Calculated properties

formula	space group	functional	hole effective density of states (Nv) at room temperature [per cm³]	spacing between the uppermost valence band and the next one of like spin [eV]	E_VBM − E_VBM(opposite spin) [eV]
CeCrBO5	No. 15	r2SCAN+U	3.7e+20	0.48	1.59